P on the Si site at the (114)[11̄0] symmetric tilt grain boundary in C11b WSi₂, substituting on the most compressed Si site, one solute atom per 0.82 nm² by r2SCAN meta-GGA (remark: not checked against measurements) => E_seg vs. substitutional solute in bulk WSi₂ (E_seg < 0: segregation favored) -0.19 eV